MgAl12 in #148, slab: large
functional: DFT-r2SCAN
adsorption energy of F by r2SCAN: -1.76 eV

Ir2ZnAl(110) surface in #225, slab: large
functional: DFT-r2SCAN
adsorption energy of F by r2SCAN: -0.73 eV

HfNTe(001) surface in #12, slab: large
functional: DFT-r2SCAN
adsorption energy of F by r2SCAN: 1.01 eV

Au2Hf3Zr4N6(001) surface in #107
functional: DFT-r2SCAN
adsorption energy of F by r2SCAN: -2.47 eV